{"formula": "cubic Fr2NaDyI6", "sg": "Fm-3m", "xc": "r2SCAN+rVV10", "electron effective mass m* [mₑ]": 1.30}
{"formula": "Cs2FeMoS4", "sg": "Fddd", "xc": "r2SCAN+rVV10", "electron effective mass m* [mₑ]": 2.10}
{"formula": "monoclinic Ga2Te2Se", "sg": "Cc", "xc": "r2SCAN+rVV10", "electron effective mass m* [mₑ]": 0.25}
{"formula": "monoclinic BaSr(O2)2", "sg": "C2/m", "xc": "r2SCAN", "electron effective mass m* [mₑ]": 0.73}
{"formula": "monoclinic As2Se2S", "sg": "C2/m", "xc": "r2SCAN+rVV10", "electron effective mass m* [mₑ]": 0.21}
{"formula": "Rb2UGeTe4", "sg": "P2/m", "xc": "r2SCAN+rVV10", "electron effective mass m* [mₑ]": 6.40}
{"formula": "rhombohedral KAc2US6", "sg": "R3", "xc": "r2SCAN+rVV10", "electron effective mass m* [mₑ]": 13.00}
{"formula": "orthorhombic SrGdCuSe3", "sg": "Pnma", "xc": "r2SCAN+rVV10", "electron effective mass m* [mₑ]": 0.65}
{"formula": "Cu2MgGeSe4", "sg": "I-42m", "xc": "r2SCAN", "electron effective mass m* [mₑ]": 0.12}
{"formula": "monoclinic AcO(OH)", "sg": "P2_1", "xc": "r2SCAN", "electron effective mass m* [mₑ]": 0.41}
{"formula": "monoclinic K2NaYCl6", "sg": "P2_1/c", "xc": "r2SCAN+rVV10", "electron effective mass m* [mₑ]": 14.00}
{"formula": "strontium hexaferrite (SrM)", "xc": "r2SCAN+U", "electron effective mass m* [mₑ]": 4.40}
{"formula": "triclinic CsPu(SO4)2", "sg": "P-1", "xc": "r2SCAN", "electron effective mass m* [mₑ]": 30.00}
{"formula": "orthorhombic AgCrZrS4", "sg": "Imma", "xc": "r2SCAN", "electron effective mass m* [mₑ]": 0.56}
{"formula": "SrMg2H6", "sg": "P4/mmm", "xc": "r2SCAN", "electron effective mass m* [mₑ]": 0.49}
{"formula": "tetragonal CeCrN2H", "sg": "P4/mmm", "xc": "r2SCAN", "electron effective mass m* [mₑ]": 0.78}